r²SCAN run on ordered ZnSe0.125Te0.875 in P3m1, neutral tellurium vacancy (VTe) (site 2 of 7), 48-atom supercell finished: mean radial shift ⟨Δr⟩ of the defect's first neighbours (negative if inward) = -0.121 Å, maximum displacement of a host atom from its unrelaxed position = 1.260 Å
r²SCAN run on Y2Pt3AgGe4 in P-4m2, neutral platinum vacancy (VPt) (4-fold site), 30-atom supercell finished: mean radial shift ⟨Δr⟩ of the defect's first neighbours (negative if inward) = 0.050 Å, maximum displacement of a host atom from its unrelaxed position = 0.128 Å